Mg-Cu compound MgCu [#99], neutral antisite Mg on the Cu sublattice (13-fold site), 24-atom host supercell
functional: DFT-PBEsol
mean outward shift of the defect site's first shell of neighbours: 0.082 Å
largest shift of a host atom: 0.133 Å

magnesium zinc fluoride (MgZnF4) [#113], (100) facet, 9.5 Å thin film
functional: DFT-PBEsol
calculated band gap: 4.77 eV